Calculated properties

According to HISS, C_i near the SiO2/4H-SiC(11-20) interface (interface 1, 0.9 Å inside the a-SiO2, the +2 charge state binding to 1 C and 2 Si, the -2 state to 1 C and 2 Si) (remark: one site in one model; shallow levels aren't counted; includes a wider rearrangement of the stack; the defect moves or rebonds away from this site; its depth differs with its charge) has a favored charge state with the Fermi energy at the 4H-SiC VBM of 2 e and a stable charge state for EF at the 4H-SiC conduction band minimum of -2 e.